Computed values

Crystal & Symmetry & System & Functional & Remark & Strain energy per atom [meV per atom] & Axial stress under uniaxial loading (tensile positive) [GPa] \\
\hline
Fe & I4/mmm & +1.6% [100] uniaxial strain & MEAM (force field) & doubtful & 0.811 & 1.134 \\